## Cu2CaGe2 (I4/mmm)
r2SCAN results
width of the energy window where the principal components of Re ε differ in sign: 0.00 eV
CIELAB lightness: 68
minimum plasma frequency over polarization directions: 5.47 eV
−ε′/ε″ (633 nm): 0.00

## AlMgSi (Pnma)
r2SCAN results
width of the energy window where the principal components of Re ε differ in sign: 0.00 eV
CIE 1976 a,b chroma: 9
CIELAB lightness: 79
color coordinate a*: 2
b* component in CIE L*a*b* color space: -9
minimum plasma frequency over polarization directions: 3.34 eV